First-principles data

| compound | case | method | remark | result |
|---|---|---|---|---|
| bare GaN(101̄0) surface | As atom (bonded to 3 H, and to Ga of the surface) of intact adsorbed AsH3, at a coverage of 1.01/nm² | r2SCAN ΔSCF on r2SCAN+rVV10 geometries | its lab check passed, but had no case like this; its calibration, in a metal, may not carry over | As 3d5/2 binding energy (referenced to the vacuum level of the adsorbate-free surface, calibrated to one measured line) 48.57 eV |
| bare In₀.₅Ga₀.₅As(110) surface | surface As atom (bonded to 2 Ga and In, and to Ga of the adsorbate; 0.4 Å below the adsorbate-free surface's top heavy atom) beside reacted GaMe3 (split into C2H6Ga (on As) and CH3 (on Ga)), at a coverage of 0.69/nm² | PBEsol ΔSCF on r2SCAN+rVV10 geometries | its lab check passed, but had no case like this; the alloy is an ordered stand-in; its calibration, in a metal, may not carry over; other products may be lower | As 3d5/2 binding energy (referenced to the vacuum level of the adsorbate-free surface, calibrated to one measured line) 45.74 eV |
| clean Co(0001) | As atom (bonded to 3 H, and to Co of the surface) of intact adsorbed AsH3, at a coverage of 1.19/nm² | RPBE ΔSCF on r2SCAN+rVV10 geometries | its lab check passed, but had no case like this; its calibration, in a metal, may not carry over; at best metastable, as a reacted form is lower | As 3d5/2 BE (vs. E_F, one-point calibration to experiment) 42.44 eV |